First-principles data

Calculations on orthorhombic ScGaAlN₃ [Imm2] (under biaxial strain of -3% in the (001) plane) with B1WC yield a calculated VBM–CBM gap of 2.55 eV.
Calculations on zinc-blende BeS [F-43m] (-1% biaxial strain in the (111) plane) with DD-RSH-CAM yield a calculated VBM–CBM gap of 4.54 eV. Experiment gives unstrained BeS (F-43m) a band gap of 5.5 eV.
With AM05, we obtain for orthorhombic Na₃Ba₂CaP₂Sb [Amm2] a calculated VBM–CBM gap of 0.94 eV.
With HSE06, we obtain for trigonal ZrPd₂O₆ [P3̄1m] a calculated VBM–CBM gap of 2.73 eV.
With r2SCAN, we obtain for tetragonal La₂Zn₂AsSbO₂ [P4mm] (under biaxial strain of +2.4% in the (001) plane, other dimensions fixed) a calculated VBM–CBM gap of 0.36 eV.
Calculations on hexagonal dipotassium diselenide [P6̄m2] with SCAN yield a calculated VBM–CBM gap of 0.91 eV.
Calculations on cubic Au₃Zn [Pm3̄m] with SCAN yield a calculated VBM–CBM gap of 0.00 eV.
With PBEsol, we obtain for BeSeO4 [I-4] a calculated VBM–CBM gap of 4.12 eV.
Calculations on orthorhombic IrRh₂ [Immm] with SCAN+rVV10 yield a calculated VBM–CBM gap of 0.00 eV.
With PBEsol, we obtain for tetragonal MgHf₂Pd₃ [P4/mmm] a calculated VBM–CBM gap of 0.00 eV.
Calculations on NiAgAl2 [Fm-3m] with rSCAN yield a calculated VBM–CBM gap of 0.00 eV.
With B1WC, we obtain for zinc-blende GaSb [F-43m] a calculated VBM–CBM gap of 0.93 eV. Experiment gives GaSb (F-43m) a band gap of 0.68 eV (300 K).
With SCAN0, we obtain for In5PAs2Sb2 [Imm2] (+2.4% shear strain between [100] and [001]) (remark: doubtful: the step to a band edge, which was taken from another method's bands, may not hold here) a calculated VBM–CBM gap of 0.81 eV.
Calculations on tetragonal W₈Pd [I4/mmm] with HISS yield a calculated VBM–CBM gap of 0.00 eV.
Calculations on orthorhombic YBiO₂Se [Cmcm] with DD-PBE0 yield a calculated VBM–CBM gap of 2.27 eV.
With HSE06, we obtain for trigonal In₅GaAs₃Sb₃ [P3m1] a calculated VBM–CBM gap of 0.00 eV.